Computed values

1. trigonal NiMnSe₂ in P3̄m1, No. 164, (101̄0) facet, thickness t = 12.6 Å: LDA magnetic moment per atom 0.79 μB/atom
2. Au9AgIn2 in P4/mmm, Pd substituting for Au (site 2 of 4), 1 in 18: r2SCAN+rVV10 near-Fermi-level density of states (DOS, window half-width ≈ 0.4 eV) 0.297 states/eV per atom
3. CrB-type NbB in Cmcm, No. 63, P replacing B (P_B), sublattice concentration 1/14: GGA-PBEsol near-Fermi-level density of states (DOS, window half-width ≈ 0.4 eV) 0.288 states/eV per atom
4. SrPdRuGe2 in I-4m2, neutral Ru vacancy, 25-atom cell, from the pure elements: HSE (remark: doubtful: it includes the strain energy of another functional's geometry) E_f 1.37 eV
5. tetragonal IrNaK₂Cl₆ in I4/m, No. 87: ωB97X theoretical largest energy gap near the Fermi level 8.661 eV, theoretical energy of the lowest unoccupied state relative to the highest occupied state 8.661 eV
6. Lu2ScAlO6 in C2/m, Zr substituting for Sc, 1 in 4: SevenNet-l3i5 (machine-learned potential) substitutional energy 1.41 eV
7. tetragonal MoNaKO₂F₄ in P4/nmm, No. 129, (100) facet, thickness t = 6.0 Å: PBEsol+DMFT largest long-lived d-shell local moment in the paramagnetic state 0.000 μ_B, largest instantaneous d-shell moment m_inst 1.468 μ_B
8. Mg2Pb3S5 in C2/m, Bi substituting for Mg, 1 in 6: GGA-PBEsol substitutional energy 2.54 eV
9. monoclinic Pt₇Hf in C2/m, No. 12: HSE03 near-Fermi-level density of states (DOS, window half-width ≈ 0.4 eV) 0.639 states/eV per atom
10. monoclinic MnLi₂Br₅ in Cm, No. 8, Cd replacing Mn (Cd_Mn), sublattice concentration 1/4: HSE unit-cell edge length a 10.69 angstrom, lattice constant b 8.891 angstrom, c 6.108 angstrom, average bond length at the dopant site (5 nearest neighbors) 2.720 angstrom, relative variation of the volume per atom 1.663 %
11. rhombohedral AlCr₂C in R3̄m, No. 166: r²SCAN near-Fermi-level density of states (DOS, window half-width ≈ 0.2 eV) 0.496 states/eV per atom, average band velocity magnitude at E_F 2.884 10⁵ m/s, near-E_F spin polarization -45.36 %, maximum spin magnetic moment on a single atom 0.855 μ_B
12. PbO in P63mc, Sb substituting for Pb (site 2 of 2), 1 in 16: LDA theoretical largest energy gap near the Fermi level 1.198 eV, theoretical energy of the lowest unoccupied state relative to the highest occupied state 0.000 eV; vs expt.: undoped PbO (phase not stated): band gap 2.8 eV